{"compound": "4H-SiC", "system": "Ca_Si, on the 2a site with 4 C neighbours at a mean 1.88 Å", "method": "DFT (r2SCAN)", "remark": "the spin is unsure", "Ca site-projected magnetic moment inside the PAW augmentation sphere, defect charge -1 [Bohr magnetons]": 0.06}